First-principles data

ScInTa2O8 (Cm)
functional: DFT-PBE
remark: doubtful: it includes the strain energy of another functional's geometry
ΔE_mix vs. Cmc21 ScTaO₄ and Cmc21 InTaO₄: 12.73 meV per atom